Calculated properties

BHI2 on the (321) surface of molybdenum
functional: rev-vdW-DF2
remark: some starts fell apart, so it may be short-lived
minimum adsorbate–surface I–Mo distance: 2.83 Å
longest I-B bond length in the adsorbate: 2.15 Å
d(B–H) in the adsorbate: 1.19 Å

SiI3OH* on Si-terminated Mo5Si3(110)
functional: rev-vdW-DF2
minimum adsorbate–surface I–Mo distance: 2.82 Å
d(O–H) in the adsorbate: 0.99 Å
d(O–Si) in the adsorbate: 1.62 Å
longest Si-I bond length in the adsorbate: 2.65 Å